- half-Heusler TiPtGe [F-43m], -1.6% biaxial strain in the (001) plane: AM05 strain energy 5.050 meV atom⁻¹, average in-plane normal stress (+ tensile, − compressive) -3.081 GPa
- Al₅Cu₃ [P6̄m2, #187]: DFT-PBEsol V/N 14.0 Å³ per atom
- WV₃Ta₂ [R3̄m, #166]: SevenNet-0 (machine-learned potential) V/N 15.7 Å³ per atom
- CsMgBeBr5 [P1]: TASK electron band mass 0.45 m₀
- Ti₃S₂Se₂Te₂ [P3m1, #156]: r²SCAN+rVV10 D(E) averaged from about 0.2 eV below to about 0.2 eV above EF 0.333 states/eV per atom
- ordered AuGaS₀.₅Se₁.₅ [C2, #5]: DFT-HSE06 (remark: doubtful: this method may have relaxed the cell to another structure than the given one) computed minimum direct band gap 1.908 eV, harmonic mean of the directional hole effective masses 0.513 m₀
- Cu2ZnSiS2Se2 [Fmm2]: DD-PBE0 computed band-gap energy 1.78 eV
- Zr3V2Zn [P4/mmm]: PBEsol+DMFT (remark: not the ground state) largest lasting magnetic moment of any d shell in the paramagnetic regime 1.830 μ_B, maximum equal-time d-shell moment 2.506 μ_B
- Co2Fe3 [C2/m]: MEAM (force field) Voigt–Reuss–Hill shear modulus 68.01 GPa, Hill-averaged Young's modulus 183.3 GPa, Poisson's ratio (Hill) 0.348, longitudinal sound speed in the polycrystalline material 5.946 km/s, transverse acoustic velocity vT in polycrystalline form 2.874 km/s, elastic Debye temperature θD 425.9 K
- GeSb2Se2Te2 [R-3m], -1% biaxial strain in the (10-10) plane: DFT-r2SCAN lattice parameter a 4.171 Å, c-axis length 38.02 Å, theoretical density 6.403 g/cm³, avg. NN distance rNN 2.895 Å, shortest Se–neighbor distance in the first coordination shell 2.801 Å, largest Se–ligand distance in the first coordination shell 3.135 Å
- Ga₃BNP₃ [Cm, #8]: DFT-PBEsol wavenumber of the lowest-lying optical phonon at the Brillouin zone centre (negative if imaginary) 78.70 cm⁻¹
- RbRhO2 [R-3m]: DFT (LDA) elastic constant C33 214.0 GPa, elastic constant C44 70.71 GPa, Poisson's ratio (Hill) 0.265, longitudinal sound speed in the polycrystalline material 5.991 km/s, transverse acoustic velocity vT in polycrystalline form 3.388 km/s, elastic Debye temperature θD 479.1 K